With MACE-MPA-0 (machine-learned potential), we obtain for a neutral sulfur-site vacancy (V_S) in orthorhombic Al2SSe2 (Imm2) (45-atom cell, from the pure elements) a defect formation energy of 2.6 eV. With PET-MAD-S 1.6 (machine-learned potential), we obtain for a neutral tin antisite on the selenium site (Sn_Se) (next to 1 Ca and 5 Sn) in orthorhombic CaSn3Se4 (Cmmm) (32-atom cell, from the pure elements) a defect formation energy of 2.5 eV. With r2SCAN+rVV10, we obtain for a neutral Hf vacancy (15-fold site) in Hf5IrNi2 (Fmmm) (32-atom cell, from the pure elements) a defect formation energy of 2.9 eV. With r2SCAN, we obtain for a neutral indium-site vacancy (V_In) in rhombohedral Pd3Au2In2 (R-3m) (28-atom cell, from the pure elements) a defect formation energy of 1.8 eV. With rev-vdW-DF2, we obtain for a neutral Au vacancy (next to 1 F) in Au4FBr3 (Cmm2) (32-atom cell, from the pure elements) (remark: doubtful: it includes the strain energy of another functional's geometry) a defect formation energy of -0.3 eV. With r2SCAN, we obtain for a neutral oxygen-site vacancy (V_O) (next to 2 Rh) in tetragonal Ba4RhO6 (I4/mmm) (33-atom cell, from the pure elements) a defect formation energy of 2.9 eV. Calculations on a neutral Pb-on-Se antisite (site 2 of 2) in Pb4SSe3 (Imm2) (32-atom cell, from the pure elements) with LDA (remark: doubtful: it includes the strain energy of another functional's geometry) yield a defect formation energy of 2.4 eV. With TM, we obtain for a neutral antimony-site vacancy (V_Sb) (site 3 of 4) in trigonal Bi2Sb4S2Te7 (P3m1) (45-atom cell, from the pure elements) (remark: doubtful: it includes the strain energy of another functional's geometry) a defect formation energy of 1.2 eV. With PET-OMat-S (machine-learned potential), we obtain for a neutral nitrogen-site vacancy (V_N) in cubic Ca6Mg2N (Fm-3m) (36-atom cell, from the pure elements) a defect formation energy of 2.7 eV. With r2SCAN, we obtain for a neutral titanium antisite on the ruthenium site (Ti_Ru) (next to 1 Ga, 6 Ru and 7 Ti) in trigonal Ti2Ru3Ga (P-3m1) (36-atom cell, from the pure elements) a defect formation energy of 1.1 eV. Calculations on a neutral Ga vacancy (site 1 of 2) in In3GaSe4 (P1) (32-atom cell, from the pure elements) with rVV10 yield a defect formation energy of 2.3 eV. With LDA, we obtain for a neutral H interstitial in Sc4CdZnO8 (F-43m) (28-atom cell, from the pure elements) (remark: doubtful: it includes the strain energy of another functional's geometry) a defect formation energy of 1.4 eV. With r2SCAN+SOC, we obtain for a neutral tellurium antisite on the selenium site (Te_Se) in monoclinic Sc6PTe3Se2 (C2/m) (36-atom cell, from the pure elements) (remark: doubtful: it includes the strain energy of another functional's geometry) a defect formation energy of 1.2 eV. Calculations on a neutral palladium-site vacancy (V_Pd) (12-fold site) in tetragonal TaPd5Al (P4/mmm) (28-atom cell, from the pure elements) with MS1 (remark: doubtful: it includes the strain energy of another functional's geometry) yield a defect formation energy of 2.3 eV. Calculations on a neutral antimony interstitial (Sb_i) in monoclinic ordered In0.75Al0.25P0.75Sb0.25 (Pm) (32-atom cell, from the pure elements) with PBEsol yield a defect formation energy of 2.7 eV. Calculations on a neutral titanium-site vacancy (V_Ti) in tetragonal TiCo2Pt (P4/mmm) (32-atom cell, from the pure elements) with r2SCAN+rVV10 (remark: doubtful: the cells may be in different spin or electronic states, so their differences needn't come from the stated change) yield a defect formation energy of 1.6 eV.